rhombohedral C5Ta2Ti2W (R3m) | r²SCAN+SOC | density of states N(E) averaged over approximately EF ± 0.4 eV: 0.297 states/eV per atom